Computed values

We ran DFT (PBE) on ZrB2C2 (Pbam) and found that its density is 4.83 g/cm³, its energy above competing phases is 184 meV/atom, its cohesive energy is 7.31 eV/atom and its states at Fermi level is 0.16 per eV per atom.
We ran r2SCAN meta-GGA on CuMo2Te2I (P-6m2) and found that its volume is 32.8 Å³ per atom.
When zinc perrhenate (P-3m1) is calculated with r2SCAN+rVV10, the density is 5.54 g/cm³, the energy above competing phases is -90 meV/atom and the cohesive energy is 5.42 eV/atom. In experiments on ZnRe2O8 (phase not stated), the density is 5.46 g/cm³.
When BiNi2BP2O10 (P21/m) is calculated with r2SCAN+U, the largest atomic moment is 1.73 μB, the magnetisation is 0.00 T and the lead of parallel spins over the best other order is -2 meV per magnetic atom.